- monoclinic HfO₂ [P2₁/c], silicon incorporated on the hafnium sublattice neighboring tungsten incorporated on the hafnium sublattice, charge 0, spin 1, about C1 symmetry, nucleus: O with 1 Si at 1.70 Å, 1 W at 2.36 Å and 2 Hf at 2.42 to 2.77 Å, 2.36 Å from the atom with the most spin: DD-PBE0 on HSE06 geometries isotropic ¹⁷O hyperfine coupling a -12.8 MHz, axial ¹⁷O hyperfine coupling b (A∥ = a + 2b) -1.65 MHz, quadrupole coupling eQVzz/h of ¹⁷O -5.65 MHz, net spin on the atom (in its Voronoi cell) 0.043 electrons
- α-Al₂O₃ [R3̄c], hafnium incorporated on the aluminum sublattice neighboring the oxygen self-interstitial, charge +2, spin 1/2, about C1 symmetry, nucleus: O with 4 Al at 1.89 to 1.95 Å, 2.27 Å from the atom with the most spin: PBEsol on HSE06 geometries isotropic ¹⁷O hyperfine coupling a -5.91 MHz, axial ¹⁷O hyperfine coupling b (A∥ = a + 2b) -10.1 MHz, quadrupole coupling eQVzz/h of ¹⁷O -2.27 MHz, net spin on the atom (in its Voronoi cell) 0.059 electrons